First-principles data

(0001)-oriented hexagonal La$_{2}$O$_{3}$ with a hydroxyl-terminated surface carrying 10.0 OH sites per nm², reaction MoF6 → MoF5* + F*, cell footprint 1.20 nm², gas pressure set to 10 Pa by transition-state theory on optB88-vdW//r2SCAN+rVV10 (remark: r2SCAN+rVV10 missed its lab check on sticking probabilities; other bonds change too; the slab has a lower form; the surface has many forms, and lower ones may exist) => log10 of the back-reaction rate constant in s⁻¹ at 250 °C 4.9
Ru(0001), with a quarter layer of O in hcp hollows (2×2), bis(ethylcyclopentadienyl)ruthenium adsorbed on a full inhibitor layer of (dimethylamino)trimethylsilane (bound by SiMe3(NMe2) → SiC3H9* + C2H6N*; 1.1 per nm²), less one molecule per cell,, 1.76 nm² cell by optB88-vdW//r2SCAN+rVV10 (remark: not checked against measurements) => adsorption energy of the intact molecule, negative when bound -1.46 eV
β-Si3N4(0001) with 6.0 OH and 6.0 NH per nm², carrying the product of Ru(chd)(CO)3 → Ru(chd)(CO)2* + CO, H2 adsorbed, simulation cell cross-section 1.50 nm² by transition-state theory on optB88-vdW//r2SCAN+rVV10 (remark: not checked against measurements; the reference surface relaxed to a lower form; the slab has a lower form) => log10 k$_{des}$ (k$_{des}$ in s⁻¹) for desorption of the intact molecule at 150 °C 12.8, log10 k$_{des}$ (k$_{des}$ in s⁻¹) for desorption of the intact molecule at 250 °C 12.9, log10 k$_{des}$ (k$_{des}$ in s⁻¹) for desorption of the intact molecule at 350 °C 12.9, log10 k$_{des}$ (k$_{des}$ in s⁻¹) for desorption of the intact molecule at 450 °C 12.8
ZnO(0001) (wurtzite, hydroxylated, bridging OH 5.6/nm²), reaction O-[C3H9Si]* + Hf(NMe2)4 → O-Hf(NMe2)3* + [C3H9Si]NMe2 (Hf(NMe2)4 = tetrakis(dimethylamido)hafnium) at a full inhibitor layer of (dimethylamino)trimethylsilane (bound by SiMe3(NMe2) + H* → SiC3H9* + C2H7N; 2.8 per nm²), less one molecule per cell,, cell footprint 1.44 nm², gas pressure set to 10 Pa by transition-state theory on rev-vdW-DF2//r2SCAN+rVV10 (remark: not checked against measurements; an unconfirmed saddle; the polar slab has an unscreened field; with estimated vibrations) => log10(k/s⁻¹) from the adsorbed state at 250 °C -0.9
amorphous HfO2 with 6.7 F per nm², reaction HfCl4 → HfCl3* + Cl*, 1.19 nm² cell, gas at 10 Pa by transition-state theory on rev-vdW-DF2//r2SCAN+rVV10 (remark: this method missed its lab check on sticking probabilities; a lower path may exist; an unconfirmed saddle; one patch of a glass that a learned potential made; the saddle may be that of another motion; the slab has a lower form; with estimated vibrations) => log10 of the back-reaction rate constant in s⁻¹ at 250 °C 7.9
Mo(110), with half a layer of O in threefold hollows (2×1), reaction [C6H5N]H* + Ru(EtCp)2 → [C6H5N]Ru(EtCp)* + EtCpH (Ru(EtCp)2 = bis(ethylcyclopentadienyl)ruthenium) at a full inhibitor layer of aniline (bound by aniline → C6H6N* + ½ H2; 3.9 per nm²), less one molecule per cell,, 1.82 nm² cell, gas at 10 Pa by transition-state theory on rev-vdW-DF2//r2SCAN+rVV10 (remark: not checked against measurements; from a constrained structure, not a true saddle; the final products' energy is unknown; with estimated vibrations) => base-10 logarithm of the per-site net rate in s⁻¹ at 150 °C, assuming no competing reactions -48.9, base-10 logarithm of the per-site net rate in s⁻¹ at 250 °C, assuming no competing reactions -39.7, base-10 logarithm of the per-site net rate in s⁻¹ at 350 °C, assuming no competing reactions -33.5
amorphous Al2O3 with 7.2 OH per nm², MoO2Cl2 adsorbed on a full inhibitor layer of (dimethylamino)dimethyl(3,3,3-trifluoropropyl)silane (bound by SiMe2(C2H4CF3)(NMe2) + H* → SiC5H10F3* + C2H7N; 1.8 per nm²), 1.11 nm² cell by transition-state theory on optB88-vdW//r2SCAN+rVV10 (remark: not checked against measurements; one patch of a glass that a learned potential made; the slab has a lower form; with estimated vibrations) => log10 k$_{des}$ (k$_{des}$ in s⁻¹) for desorption of the intact molecule at 250 °C 12.4
clean (100)-oriented TiN surface, reaction RuO4 → RuO4* (between the inhibitors) at a full inhibitor layer of 1-hexyne (bound by BuCCH → C6H9* + ½ H2; 5.6 per nm²), simulation cell cross-section 1.78 nm² by r2SCAN+rVV10 (remark: not checked against measurements; the inhibitors move aside, over an unknown barrier; the top may be a constrained point on the way into the layer) => saddle-point energy relative to the isolated reactants -0.69 eV
clean Cu(111) surface, reaction [C6H5N]H* + Cu(hfac)2 → [C6H5N]Cu(hfac)* + Hhfac (Cu(hfac)2 = bis(hexafluoroacetylacetonato)copper) at a full inhibitor layer of aniline (bound by aniline → C6H6N* + ½ H2; 5.4 per nm²), simulation cell cross-section 1.48 nm² by r2SCAN+rVV10 (remark: not checked against measurements; a lower path may exist; crowded by its periodic images; from a constrained structure, not a true saddle) => energy barrier with respect to the adsorbed state 5.91 eV
a-MoO$_{3}$ with 4.1 OH/nm² (Mo native oxide model), reaction O-H* + Ru(tmm)(CO)3 → O-Ru(CO)3(tmm·H)* (Ru(tmm)(CO)3 = tricarbonyl(trimethylenemethane)ruthenium) at a full inhibitor layer of ethanol (bound by EtOH + OH* → C2H5O* + H2O; 3.4 per nm²), simulation cell cross-section 1.46 nm² by r2SCAN+rVV10 (remark: not checked against measurements; one patch of a glass that a learned potential made) => E(adsorbed products) − E(separated reactants) -1.22 eV
hydroxylated monoclinic ZrO2(-111), with 4.5 bridging OH per nm², carrying the product of O-H* + Mo(NtBu)2(NMe2)2 → O-Mo(NtBu)2(NMe2)* + HNMe2, H2 adsorbed, cell footprint 1.33 nm², gas pressure set to 10 Pa by transition-state theory on r2SCAN+rVV10 (remark: not checked against measurements) => lg θ$_{eq}$ for molecular adsorption at 250 °C, with no reactions considered -7.8
bare CoSi2(111), ending in a Si-Co-Si trilayer, tetrakis(dimethylamido)hafnium adsorbed on a full inhibitor layer of (dimethylamino)trimethylsilane (bound by SiMe3(NMe2) → SiC5H14N* + H*; 2.7 per nm²), 1.10 nm² cell, gas at 10 Pa by transition-state theory on rev-vdW-DF2//r2SCAN+rVV10 (remark: not checked against measurements; with estimated vibrations) => lg θ$_{eq}$ for molecular adsorption at 250 °C, with no reactions considered -9.9
native oxide of Co metal (wurtzite CoO(0001) model, 5.7 bridging OH groups per nm²), tetrakis(dimethylamido)hafnium adsorbed on a full inhibitor layer of 3-hexyne (bound by hexyne + H* → C6H11*; 2.8 per nm²), less one molecule per cell,, simulation cell cross-section 1.40 nm² by r2SCAN+rVV10 (remark: it binds more strongly between the inhibitors) => d$_{min}$(H_mol–H_surf) 1.86 Å, elevation of the precursor's Hf above the highest non-hydrogen atom of the undisturbed layer 0.9 Å, net charge of the adsorbed molecule by Bader charge analysis 0.02 e
Si(100)-(2×1), with one NH2 and one H on each dimer, and every NH2 on the same side of the row, reaction N-H* + MoO2Cl2 → N-MoO2Cl* + HCl, 1.18 nm² cell, gas at 10 Pa by transition-state theory on HSE06-D3(BJ)//r2SCAN+rVV10 (remark: r2SCAN+rVV10 missed its lab check on sticking probabilities; the adsorbed by-product has given its proton to another atom) => base-10 logarithm of the per-site net rate in s⁻¹ at 150 °C, assuming no competing reactions 4.2, base-10 logarithm of the per-site net rate in s⁻¹ at 250 °C, assuming no competing reactions 4.1, base-10 logarithm of the per-site net rate in s⁻¹ at 350 °C, assuming no competing reactions 3.9, base-10 logarithm of the per-site net rate in s⁻¹ at 450 °C, assuming no competing reactions 3.5
amorphous SiO2 with 4.1 Si-CH3 per nm², reaction Hf(NEtMe)4 → Hf(NEtMe)3* + NEtMe* (opening one of the surface's Si-O bonds; Hf(NEtMe)4 = tetrakis(ethylmethylamido)hafnium), 1.45 nm² cell by ωB97M-V//r2SCAN+rVV10 (remark: not checked against measurements; may include the release of crowding strain; one patch of a glass that a learned potential made; the slab may have a lower form) => reaction energy before product desorption, relative to the separated reactants, with the surface annealed -0.73 eV
amorphous WO3 with 4.1 OH per nm² (a model of tungsten's native oxide), carrying the product of Mo(C6H6)2 → Mo(C6H6)* + C6H6, reaction Mo(C6H6)* + H2 → MoH(C6H6)* + H* (with that H on an atom that held the fragment), 1.46 nm² cell by rev-vdW-DF2//r2SCAN+rVV10 (remark: not checked against measurements; a higher saddle may lie on the way; a lower path may exist; a spin crossing wasn't calculated; its electronic state is in doubt; one patch of a glass that a learned potential made; the precursor's own reaction is doubtful) => energy barrier with respect to the adsorbed state 0.86 eV, saddle-point energy relative to the isolated reactants 0.76 eV